Simulation summary

According to r2SCAN+rVV10, HfO2:Ce (Pca2₁, Ce on 12.5% of cation sites) (ε = -2% (biaxial), (001) film, Hf28Ce4O64 SQS supercell, uniform P reversal, spacer and polar layers trading places) has a mean anion travel with respect to the cation sublattice of 0.559 Å and a path-averaged effective charge of an anion of -2.00 e.